Computed values

r²SCAN+rVV10 predicts that polar Pca2₁ Hf0.5Zr0.5O2 containing Ba on 6.25% of cation sites together with compensating O-site vacancies on 3.12% of O sites (clamped to the polar phase's (001) plane at -2% biaxial strain, in its own lowest orientation, one quasi-random Hf15Zr15Ba2O62 cell) has an average AIM (Bader) charge of Ba of 1.53 e, an average AIM (Bader) charge of Hf of 2.72 e, an average AIM (Bader) charge of Zr of 2.67 e and an average AIM (Bader) charge of O of -1.35 e.